Calculated properties

## Nb2CuSb3 [P-4m2, no. 115], +0.75% [001] uniaxial strain
r2SCAN meta-GGA results
V/N: 19.9 Å³ per atom

## NiO2 (nickel dioxide) [P63mc, no. 186], -1.5% biaxial strain parallel to (0001)
HSE06+D3 results
computed band gap: 2.84 eV

## ilmenite-type zinc metatitanate [R-3, no. 148], +2.4% biaxial strain parallel to (0001)
DFT (PBEsol) results
lowest zone-center optical phonon frequency (negative if imaginary): 126.4 cm-1
⟨ε_∞⟩: 5.987
static refractive index n(0) averaged over directions: 2.447
birefringence Δn (n_e − n_o): -0.288

## LuMo5 [P4/mmm], -0.5% uniaxial strain along [100]
WC results
mean density of states in a window of roughly ±0.2 eV centred on E_F: 0.765 states/eV per atom

## Ga5ZnZr2 [Cmmm, no. 65]
HISS+SOC results
computed band gap: 0.00 eV

## Cd5Hg3S8 [P3m1], -2% biaxial strain in the (0001) plane
HSE06 hybrid DFT results
lowest zone-center optical phonon frequency (negative if imaginary): 16.76 cm-1

## LiCdInSe3 [Cm], -1.2% biaxial strain in the (001) plane
r2SCAN+D4 results
⟨ε_∞⟩: 5.724
static refractive index n(0) averaged over directions: 2.392

## CoTaGe [P63mc, no. 186]
HSE06 hybrid DFT results
stiffness matrix element C44: 116.0 GPa
Poisson's ratio ν_H in the Hill approximation: 0.271
longitudinal sound speed in the polycrystalline material: 5.358 km s⁻¹
transverse wave speed c_T in a polycrystalline solid: 3.003 km s⁻¹
Debye temperature from elastic constants: 410.9 K

## CuAuY [I4mm, no. 107]
HSE06 hybrid DFT results
V/N: 19.6 Å³ per atom

## FeAgNaBr4 [P2/m, no. 10]
HSE06 hybrid DFT results
computed band gap: 3.74 eV

## RhZrSb [F-43m, no. 216], +1.5% biaxial strain parallel to (110)
r2SCAN meta-GGA results
V/N: 21.2 Å³ per atom

## Al2Y2Sc3N7 [R-3m, no. 166]
optB88-vdW results
remark: doubtful: it includes the strain energy of another functional's geometry
formation energy from the elements: -1.79 eV per atom